formula, space group, method, distance to the next valence band [eV]
TlS₃Cl, "P1̄, triclinic", r²SCAN+rVV10, 0.10